{"formula": "C12H16Cl2N2Si", "sg": "P-1", "xc": "r²SCAN+rVV10", "average net Bader charge per N atom [e]": -1.51, "average net Bader charge per H atom [e]": -0.02, "average net Bader charge per Si atom [e]": 2.93, "average net Bader charge per C atom [e]": 0.16, "average net Bader charge per Cl atom [e]": -0.78}
{"formula": "Li6Np2O7", "sg": "P-1", "xc": "r²SCAN shifted to the HSE06 gap", "n(589 nm) at 25° from c": 1.77, "RI at 589 nm (vibration direction 24° from a)": 1.89, "real part of the refractive index at 589 nm with the electric field 9° off the b axis": 1.94}
{"formula": "La2NiSiI2", "sg": "P3m1, trigonal", "xc": "HSE06", "calculated bandgap [eV]": 0.53}
{"formula": "Co2Ni3Pt4", "sg": "C2/m", "xc": "r2SCAN", "calculated band gap with SOC [eV]": 0.00}
{"formula": "C12H12CuN8", "sg": "P-1, triclinic", "xc": "r²SCAN+rVV10", "depth of the opposite-spin VBM below the overall VBM [eV]": 0.00, "energy of the other spin channel's band edge above the conduction band minimum [eV]": 0.34}
{"formula": "NaInP2S7", "sg": "C2, monoclinic", "xc": "r²SCAN shifted to the HSE06 gap", "refractive index approximately perpendicular to (001) at a wavelength of 589 nm": 2.22, "index of refraction along b at a wavelength of 589 nm": 2.30, "RI at 589 nm (vibration direction 6° from a)": 2.35}
{"formula": "Cu2GeSeS2", "sg": "Imm2, orthorhombic", "xc": "r2SCAN", "reflectance at 450 nm [%]": 30, "reflectance at 550 nm [%]": 27, "reflectance at 633 nm [%]": 31, "reflectance at 650 nm [%]": 32}
{"formula": "TaFeRuGa", "sg": "F-43m", "xc": "r2SCAN", "bulk modulus K [GPa]": 250}
{"formula": "TaMo2O6", "sg": "P42nm", "xc": "r²SCAN+U shifted to the HSE06 gap", "calculated absorption onset relative to the band gap [eV]": 0.17, "threshold energy for direct absorption of 10 per micrometer [eV]": 1.61, "direct absorption coefficient at 589 nm [per μm]": 31, "maximum theoretical PV efficiency for a 0.5-micrometer-thick absorber (direct absorption only) [%]": 27.5}
{"formula": "Ba4ZrTi3O12", "sg": "I4mm, tetragonal", "xc": "GW (G₀W₀@r²SCAN)", "calculated bandgap [eV]": 3.80}
{"formula": "Sr3PbH2", "sg": "Cmcm, orthorhombic", "xc": "r²SCAN+rVV10", "average net Bader charge per Sr atom [e]": 1.35, "average net Bader charge per Pb atom [e]": -2.46, "average net Bader charge per H atom [e]": -0.79}
{"formula": "BaCuTe2S4", "sg": "I-42m, tetragonal", "xc": "r2SCAN", "occupation n_5p per Te atom": 3.6, "barycentre of the filled part of the Te 5p band referenced to the Fermi energy [eV]": -3.55, "occupation n_3p per S atom": 4.8, "barycentre of the filled part of the S 3p band referenced to the Fermi energy [eV]": -3.15}